Crystal & Space group & System & Method & Remark & Result \\
\hline
VMo & Pm-3m & - & PET-OMAD-S (machine-learned potential) & - & modulus of rigidity (Hill average) 50.91 GPa; Young's modulus E in the Hill approximation 141.6 GPa; stiffness matrix element C11 340.1 GPa; stiffness matrix element C12 152.5 GPa; stiffness matrix element C44 32.96 GPa; Poisson's ratio (Voigt–Reuss–Hill average) 0.390 \\
Na3Sr3AsSb2 & P-62m & on the lattice of Na3Ba3AsSb2 & hybrid DFT (HSE06) & without LO-TO splitting & highest optical phonon frequency at Γ 176 cm^-1 \\
NiB4 & R-3m & +1% biaxial strain in the (0001) plane & DFT-PBEsol & - & min. optical phonon freq. at Γ (imag. as negative) 284.7 cm^-1 \\
B2NP & P-4m2 & - & DFT-PBEsol & - & calculated min. direct gap 0.294 eV \\